{"formula": "Hg4SSe3", "sg": "Pm, no. 6", "xc": "GGA-PBE", "remark": "doubtful", "arithmetic mean of the Voigt and Reuss shear moduli [GPa]": 13.28, "Young's modulus (Voigt–Reuss–Hill average) [GPa]": 36.22, "Poisson's ratio (Hill)": 0.364, "polycrystalline P-wave velocity [km s⁻¹]": 2.888, "transverse wave speed c_T in a polycrystalline solid [km s⁻¹]": 1.337, "θ_D from the mean sound velocity [K]": 144.4}
{"formula": "geikielite (MgTiO3)", "xc": "GGA-PBE", "arithmetic mean of the Voigt and Reuss shear moduli [GPa]": 83.92, "Young's modulus (Voigt–Reuss–Hill average) [GPa]": 214.4, "elastic stiffness coefficient c11 [GPa]": 311.5, "elastic stiffness coefficient c12 [GPa]": 131.2, "elastic stiffness coefficient c13 [GPa]": 80.22}
{"formula": "Zn2SnSiO6", "sg": "R3, no. 146", "xc": "rigid-ion Morse (force field)", "arithmetic mean of the Voigt and Reuss shear moduli [GPa]": 67.81, "Young's modulus (Voigt–Reuss–Hill average) [GPa]": 178.1, "elastic stiffness coefficient c11 [GPa]": 325.8, "elastic stiffness coefficient c12 [GPa]": 140.6, "elastic stiffness coefficient c13 [GPa]": 67.92, "elastic stiffness coefficient c33 [GPa]": 256.0}
{"formula": "BiRuO3", "sg": "R3m", "xc": "MACE-MPA-0 (machine-learned potential)", "arithmetic mean of the Voigt and Reuss shear moduli [GPa]": 42.71, "Young's modulus (Voigt–Reuss–Hill average) [GPa]": 114.3, "elastic stiffness coefficient c11 [GPa]": 179.9, "elastic stiffness coefficient c12 [GPa]": 97.88, "elastic stiffness coefficient c13 [GPa]": 85.45, "elastic stiffness coefficient c33 [GPa]": 163.1}